First-principles data

Formula; Symmetry; System; Method; Remark; Result
AlN; P63mc, no. 186; interstitial N atom at an edge-type threading dislocation (a-type), Burgers vector 1/3⟨11-20⟩, line along [0001], glide plane (1-100), core structure: 4 ring, one defect per 10.0 Å of line; HSE06 on r²SCAN geometries; "the same calculation in r2SCAN missed its lab check in Si; may include the metastable core's own relaxation"; "binding energy to the dislocation (positive if they attract, Fermi level 0.5 eV above the valence band) 5.55 eV; binding energy to the dislocation (positive if they attract, Fermi level 3.72 eV above the valence band) 5.33 eV"
(101)-oriented alpha-cristobalite SiO2 with 4.9 Q3 Si-OH surface sites per nm²; -; "band of the skeletal bend at C bonded to three C and Ru (the 3rd highest in wavenumber of 4 such; 2 modes per cell) at the reacting site after the step O-H* + Ru(EtCp)(dmpd) → O-Ru(dmpd)* + EtCpH (dmpd = 2,4-dimethylpentadienyl), computational cell 1.6 nm² in area"; r²SCAN+rVV10; "such values missed their lab check in r2SCAN+rVV10; the product may have lower forms"; "harmonic wavenumber (intensity-weighted mean) 544 cm-1; harmonic wavenumber with D in place of H 445 cm-1"
cubic AlP; -; Pd-on-Al substitution; DD-RSH-CAM; -; "highest stable charge 1 e; lowest stable charge -2 e"
MoSi2; I4/mmm; Ir migration by the vacancy mechanism, on Mo's site, paired with a vacancy of Mo; PBEsol on r²SCAN geometries; "the same calculation in r2SCAN missed its lab check; may not be converged with the cell's size; an upper bound"; activation energy of diffusion at a fixed vacancy concentration 5.83 eV
bare (0001) surface of α-Al2O3; -; "band of the Hf-O stretch of O bonded to Al and Hf (mixed with the antisymmetric Al-O stretch of O bonded to three Al and Hf; Al-O stretch of O bonded to three Al and Hf; one mode per cell) at the reacting site after the step HfCl3* → HfCl2* + Cl* (earlier: HfCl4 dissociates at its bond to Cl), computational cell 1.4 nm² in area"; PBEsol; "not checked against measurements; other bonds also changed, which the equation doesn't show; the product may have lower forms; less sure, as it couples to atoms that were held; rough, from few k-points"; infrared intensity (per cell, summed over both in-plane directions) 360 km/mol
amorphous In-Ga-Zn-O (In:Ga:Zn = 5:1:3); -; O atom (neighbours In at 2.10 Å (which has 5 O), In at 2.13 Å (6 O), In at 2.17 Å (6 O), In at 2.55 Å (6 O)), quenched, defect-free, sample ID 5, 1 eV broadening applied, energy calibrant: measured ZnO peak; r²SCAN with a full core hole; "not checked against measurements; a learned potential made the glass"; "peak cross-section of the O K-edge absorption (1st of 3 peaks) 1.04 Mb; peak cross-section of the O K-edge absorption (2nd of 3 peaks) 0.88 Mb; peak cross-section of the O K-edge absorption (3rd of 3 peaks) 0.39 Mb"
F-43m GaSb containing 5.5×10²⁰ cm⁻³ of Te_Sb defects (3.12% of Sb sites); -; ordered doping with neutral centers, lattice parameters constrained to undoped r2SCAN+rVV10 values, excluding spin-orbit coupling; r2SCAN; not checked against measurements; "energy of the conduction valley at L relative to the band edge (undoped host) 0.194 eV; change on doping in the energy of the conduction valley at L relative to the band edge 0.009 eV; energy of the conduction valley at 0.81 of the way from Γ to X relative to the band edge (undoped host) 0.557 eV; change on doping in the energy of the conduction valley at 0.81 of the way from Γ to X relative to the band edge 0.022 eV"
Al_Si at the coincidence interface of tetragonal MoSi2(110) with α-quartz SiO2(0001) terminated by O; -; substituting for Si 0.4 Å from the interface plane, towards the SiO2, one solute atom per 1.59 nm², matched at 9:7 surface cells, rotated by 19°, SiO2 strained by 4.4% and 4%; r2SCAN; "not checked against measurements; an idealized interface, with no sites tried inside the SiO2; the partner has distorted"; segregation energy from a substitutional site in bulk MoSi2 (negative if bound) -0.88 eV